First-principles data

Rb₂HgGeSe₄ (I4̄); PET-OMat-S (machine-learned potential) (remark: without LO-TO splitting); highest-frequency Γ mode without LO–TO splitting: 251 1/cm
InAl₃P₃Sb (R3m); DFT (PBEsol) (remark: without LO-TO splitting); highest-frequency Γ mode without LO–TO splitting: 435 1/cm
Cd₂ZnSeTe₂ (Cm); DFT (PBEsol) (remark: without LO-TO splitting); highest-frequency Γ mode without LO–TO splitting: 208 1/cm
MgVI₄ (P2/m); rVV10 (remark: without LO-TO splitting); highest-frequency Γ mode without LO–TO splitting: 230 1/cm